| crystal | space group | case | theory | remark | E − E(I4mm order, 50% unlike pairs) [meV/atom] |
|---|---|---|---|---|---|
| V5W3Pd4 intermetallic | I4mm, no. 107 | ordering with I4mm symmetry, 33% of pairs unlike | DFT-HSE06 | doubtful: it includes the strain energy of another functional's geometry | -23.71 |